First-principles data

PBEsol on HSE06 geometries predicts that a hydrogen interstitial adjacent to a carbon-on-silicon antisite defect (H_i–C_Si) in 4H-carborundum (4H polytype, charge 0, spin 1/2, on the hexagonal site of Si, about Cs symmetry, nucleus: C with 1 C at 1.57 Å and 3 Si at 1.91 to 2.00 Å, 1.57 Å from the atom with the most spin) has an isotropic ¹³C hyperfine coupling constant of -14.0 MHz, a dipolar part of the ¹³C hyperfine interaction, (A∥ − A_iso)/2 of -1.04 MHz and a site spin magnetisation (Voronoi-cell integration) of 0.014 electrons.
PBEsol on HSE06 geometries gives a substitutional arsenic impurity (As_C) in C (carbon) (space group Fd-3m, cubic) (charge 0, spin 1/2, about C3v symmetry, nucleus: C with 4 C at 1.53 to 1.55 Å, 4.38 Å from the atom with the most spin, mean of 3 alike) (remark: the cell is far too small for this state) an isotropic ¹³C hyperfine coupling constant of 37.3 MHz, a dipolar part of the ¹³C hyperfine interaction, (A∥ − A_iso)/2 of 0.31 MHz and a site spin magnetisation (Voronoi-cell integration) of 0.008 electrons.
HSE predicts that a carbon atom occupying an oxygen lattice site (C_O) in alpha-quartz silicon(IV) oxide (charge +1, spin 1/2, about C1 symmetry, nucleus: C with 1 O at 1.38 Å and 2 Si at 1.84 to 1.85 Å, part of the defect and with the most spin) (remark: this charge is never the stable one) has an isotropic ¹³C hyperfine coupling constant of 109 MHz, a dipolar part of the ¹³C hyperfine interaction, (A∥ − A_iso)/2 of 67.5 MHz, a site spin magnetisation (Voronoi-cell integration) of 0.723 electrons, a PAW-sphere s spin population of the atom of 0.028 electrons and a l = 1 component of the spin population in the atom's PAW sphere of 0.359 electrons.